NbRe₃S₄Se₄ (Pm) by PBE+D3(BJ) -> formation energy from the elements -0.61 eV atom⁻¹